r2SCAN gives BaZnSn4 (space group Cmcm, no. 63) a wavelength of the dip in reflectivity of 450 nm and a reflectivity at the bottom of the spectral dip of 57 %.
r2SCAN predicts that TaCrPt2 (space group P4/mmm) has an unscreened Drude plasma energy of 4.90 eV, a minimum unscreened plasma energy over polarizations of 4.40 eV, an energy of the lowest-lying plasmon of 14.13 eV, a solar absorptance of an opaque sample of 42 %, a fraction of daylight transmitted by a 10-nm-thick film of 15 % and a bandwidth of hyperbolic dispersion of 0.00 eV.
r²SCAN+rVV10 predicts that Fr5I4Cl (space group Immm, no. 71) has a principal EFG component V_zz at the Cl site of 0.93 ×10²¹ V/m², a Cl-site field-gradient asymmetry parameter of 0.93, an abs(C_Q) for Cl of 1.84 MHz and a highest Cl NQR frequency of 1.04 MHz.
r2SCAN gives BaSbTeO6 (space group P312, no. 149) a ⟨q_Bader⟩(Ba) of 1.71 e, a ⟨q_Bader⟩(Sb) of 3.00 e, a ⟨q_Bader⟩(Te) of 2.79 e and a ⟨q_Bader⟩(O) of -1.25 e.
r2SCAN predicts that Ni3Pd2Ga8 (space group Cmmm, no. 65) has a NN Ni–Ga separation of 2.45 Å and a NN Pd–Ga separation of 2.51 Å.
r2SCAN gives Cs2RbGa9 (space group I-4m2) a cell volume per atom of 25.6 Å³/atom.
r²SCAN+U gives ZnNi2IrO6 (space group R3, no. 146) a band gap pressure coefficient of -12.5 meV/GPa, a calculated dE_g/d ln V of 2.12 eV, a calculated a_V (lowest direct gap) of 2.55 eV, a volume scaling exponent of the magnetic moment of 0.67 and a bulk modulus (K) of 169 GPa.
r²SCAN+rVV10 predicts that KHgRuBr6 (space group P312, no. 149) has an energy above hull (E_hull) of 54 meV per atom, an atomization energy per atom of 2.67 eV/atom, a theoretical density of 4.74 g/cc and a ΔE_f with SOC of -0.753 eV/atom.